DFT results

Compound	Symmetry	System	Functional	Result	experiment
Ba4HfSnRu2O12	R-3m	-	DFT-PBEsol	volume 14 Å³/atom	-
YRuRh2C	Cmmm	substitutional Ag on the Rh site (AgRh), 1/12 substitution	DFT-r2SCAN	substitution energy 1.6 eV	-
Cr3N (11-20) surface	P6322	film thickness 6.9 Å	DFT-HSE06	calculated band gap 0.0 eV	-
D03 Fe3Ga	Fm-3m	Ge substituting for Ga, 1 in 8	DFT (LDA)	substitution energy -0.2 eV	-
W2HfTiSi2Ge6	C2	-	PET-OMat-S (machine-learned potential)	energy of formation -0.2 eV/atom	-
NiAu7	Fm-3m	substitutional Pd on the Au site (PdAu) (next to 10 Au and 2 Ni), 1/28 substitution	DFT-PBEsol	substitution energy -0.3 eV	-
InGa3Se3S	Pm	-	PET-OMat-S+D3(BJ) (machine-learned potential)	shear modulus (Hill average) 17.79 GPa; Young's modulus (Hill average) 44.81 GPa; Poisson's ratio (Hill average) 0.259	-
Zr2Sn	I4/mcm	-	DFT-PBEsol	volume 22 Å³/atom	-
SrPb2O2Cl2	C2/m	neutral antisite Pb on the Sr sublattice (PbSr), 28 atoms/cell	M06-SX	calculated widest gap near the Fermi level 3.345 eV; calculated gap between filled and empty levels 3.345 eV	-
InSn3	I4/mmm	Cd substituting for In, 1 in 9	DFT-PBEsol	density of states within about 0.4 eV of the Fermi level 0.519 states/eV per atom	-
Mg2TaPt3 (110) surface	P4/mmm	film thickness 8.1 Å	DFT-r2SCAN	work function 4.5 eV	-
NiTi (001) surface	P21/m	film thickness 18.6 Å	WC	calculated band gap 0.0 eV	bulk NiTi (martensite, P21/m): band gap = 0 eV (metallic, no gap)
PZO	Imma	substitutional Ga on the Pb site (GaPb), 1/8 substitution	DFT-HSE06	calculated gap between filled and empty levels 1.604 eV; net spin moment of the cell 1 μB	-
CdAlCl4	P-1	freestanding sheet, number of layers: 1	mBEEF	calculated band gap 3.5 eV	-
M-yttrium tantalate	C2/c	substitutional Cd on the Ta site (CdTa), 1/4 substitution	DFT-PBEsol	substitution energy 12.1 eV	-
NiAuSn6	R-3	-	DFT-r2SCAN	density of states within about 0.2 eV of the Fermi level 0.387 states/eV per atom	-